Simulation summary

Within r2SCAN+rVV10, the band of the bend of OH bonded to Hf and Si (one mode per cell) at the reacting site before the step O-HfCl3* + tBuOH → O-HfCl2(OtBu)* + HCl (earlier: HfCl4 binds at O-H and loses Cl as HCl) on α-cristobalite SiO2(101) surface with 4.9 single silanol groups per nm² (cell covering 1.6 square nanometres) (remark: such values missed their lab check in r2SCAN+rVV10) is found to have a vibrational frequency in the harmonic approximation of 1131 1/cm and a vibrational wavenumber in the harmonic approximation with hydrogen exchanged for deuterium of 870 1/cm.